Computed values

| Compound | Symmetry | Case | Method | Remark | Surface energy γ [J/m²] |
|---|---|---|---|---|---|
| Nb₂V₂C₃ | C2/m | (0 0 1) facet, 5.0-Å-thick slab | r²SCAN | - | 2.39 |
| ordered YGa₀.₂Al₀.₈ | P4/mmm | (1 1 0) facet, 5.0-Å-thick slab | GGA-PBEsol | - | 1.18 |
| Sc2Co2Zn | Immm | (100) surface, 9.8 Å film | r2SCAN+rVV10 | - | 2.04 |
| Mn₂Fe | C2/c | (0 0 1) facet, 7.8-Å-thick slab | r2SCAN+rVV10 | doubtful: it includes the strain energy of another functional's geometry | 3.24 |
| ordered Ba₀.₅Ca₀.₅ | P4/nmm | (1 0 0) facet, 9.3-Å-thick slab | HSE | doubtful: it includes the strain energy of another functional's geometry | 0.38 |
| Nb4VMn5 | P4/mmm | (101) surface, 8.8 Å film | r²SCAN | doubtful: a missing or small moment may come from starting with too little spin, or none | 3.39 |
| InGa₂As₃ | C222₁ | (1 1 0) facet, 5.5-Å-thick slab | r²SCAN | - | 0.76 |
| V4Ru4Ni5 | I4/m | (100) surface, 4.6 Å film | GGA-PBEsol | - | 3.08 |
| La₃AuAg₃ | Imm2 | (1 0 0) facet, 9.3-Å-thick slab | r2SCAN+SOC | doubtful: it includes the strain energy of another functional's geometry | 0.90 |
| MnCuGa | P6̄m2 | (112̄0) facet, 4.1-Å-thick slab | HSE | doubtful: it includes the strain energy of another functional's geometry | 1.18 |
| Fe₅Pt₂Pd₂Ni | P4mm | (1 1 0) facet, 7.5-Å-thick slab | GGA-PBEsol | - | 2.39 |
| LiMoOsAl | F-43m | (110) surface, 8.5 Å film | HSE | doubtful: it includes the strain energy of another functional's geometry | 2.59 |
| WAl | Fd3̄m | (1 1 1) facet, 10.8-Å-thick slab | DFT-LDA | doubtful: it includes the strain energy of another functional's geometry | 2.33 |
| hexagonal K₃Bi | P6₃/mmc | (0001) facet, 10.9-Å-thick slab | GGA-PBEsol | - | 0.19 |
| V₂Ru | P3̄m1 | (112̄0) facet, 8.4-Å-thick slab | MACE-MPA-0 (machine-learned potential) | - | 2.40 |
| CaY₂O₂ | I4/mmm | (1 0 0) facet, 7.8-Å-thick slab | DFT-LDA | doubtful: it includes the strain energy of another functional's geometry | 0.89 |
| Rb₃O₄F | I4/mmm | (1 0 0) facet, 10.1-Å-thick slab | r2SCAN+D3(BJ) | doubtful: it includes the strain energy of another functional's geometry | 0.40 |
| Mg₃Y₃AuCu₂ | P6̄2m | (101̄0) facet, 6.4-Å-thick slab | r2SCAN+SOC | doubtful: it includes the strain energy of another functional's geometry | 1.26 |
| Ca₂CdSb₂ | Cmc2₁ | (0 1 0) facet, 8.6-Å-thick slab | DFT-LDA | doubtful: it includes the strain energy of another functional's geometry | 0.65 |
| PdZnF₆ | R3̄ | (112̄0) facet, 12.5-Å-thick slab | WC | - | 0.78 |
| Li₂UN₂ | P3̄m1 | (112̄0) facet, 8.6-Å-thick slab | HSE | doubtful: it includes the strain energy of another functional's geometry | 1.17 |
| AgBiOSe | P4/nmm | (101) surface, 3.7 Å film | r²SCAN | - | 0.46 |
| Hf2Ta3Si4 | P21/c | (010) surface, 10.2 Å film | r²SCAN | - | 2.66 |
| ScPd₃Au₃ | R3̄ | (101̄1) facet, 11.8-Å-thick slab | GGA-PBEsol | - | 1.51 |